SrZn2O3 in Immm by BLYP (remark: doubtful: it includes the strain energy of another functional's geometry) → energy of formation -1.86 eV/atom
MnFe4Co2Pd in I4/mmm by rVV10 (remark: without LO-TO splitting) → top optical phonon 311 cm-1